{"formula": "orthorhombic strontium ruthenium silicide SrRu₂Si", "sg": "Cmcm", "xc": "PET-MAD, harmonic, on a structure that the potential relaxed and DFT didn't", "lowest Γ-point optical phonon frequency from a machine-learned potential (negative if imaginary) [cm⁻¹]": 101, "highest zone-centre mode wavenumber from an ML force field neglecting LO/TO splitting [cm⁻¹]": 321, "lowest vibrational wavenumber among modes that double the unit cell (machine-learned force field, negative when imaginary) [cm⁻¹]": 29, "wavenumber of the largest imaginary mode from a machine-learned force field (written as negative, 0 if absent) [cm⁻¹]": 0, "MLIP maximum phonon frequency [cm⁻¹]": 332, "mean phonon frequency ⟨ω⟩ (MLIP) [cm⁻¹]": 184}
{"formula": "tetragonal TiTa₂AgZnSn₂Ge", "sg": "I4", "xc": "PET-OMat, harmonic, on a structure that the potential relaxed and DFT didn't", "lowest Γ-point optical phonon frequency from a machine-learned potential (negative if imaginary) [cm⁻¹]": 20, "highest zone-centre mode wavenumber from an ML force field neglecting LO/TO splitting [cm⁻¹]": 288, "lowest vibrational wavenumber among modes that double the unit cell (machine-learned force field, negative when imaginary) [cm⁻¹]": 9, "wavenumber of the largest imaginary mode from a machine-learned force field (written as negative, 0 if absent) [cm⁻¹]": 0, "MLIP maximum phonon frequency [cm⁻¹]": 289, "mean phonon frequency ⟨ω⟩ (MLIP) [cm⁻¹]": 140}
{"formula": "Ca2GaSnN3", "sg": "Pnma", "xc": "PET-MAD, harmonic, on a structure that the potential relaxed and DFT didn't", "lowest Γ-point optical phonon frequency from a machine-learned potential (negative if imaginary) [cm⁻¹]": 61, "highest zone-centre mode wavenumber from an ML force field neglecting LO/TO splitting [cm⁻¹]": 743, "lowest vibrational wavenumber among modes that double the unit cell (machine-learned force field, negative when imaginary) [cm⁻¹]": 37, "wavenumber of the largest imaginary mode from a machine-learned force field (written as negative, 0 if absent) [cm⁻¹]": 0, "MLIP maximum phonon frequency [cm⁻¹]": 743, "mean phonon frequency ⟨ω⟩ (MLIP) [cm⁻¹]": 296}
{"formula": "monoclinic Cu₂RhO₂F", "sg": "P2₁/m", "xc": "PET-MAD, harmonic, on a structure that the potential relaxed and DFT didn't", "lowest Γ-point optical phonon frequency from a machine-learned potential (negative if imaginary) [cm⁻¹]": 97, "highest zone-centre mode wavenumber from an ML force field neglecting LO/TO splitting [cm⁻¹]": 684, "lowest vibrational wavenumber among modes that double the unit cell (machine-learned force field, negative when imaginary) [cm⁻¹]": 31, "wavenumber of the largest imaginary mode from a machine-learned force field (written as negative, 0 if absent) [cm⁻¹]": 0, "MLIP maximum phonon frequency [cm⁻¹]": 685, "mean phonon frequency ⟨ω⟩ (MLIP) [cm⁻¹]": 327}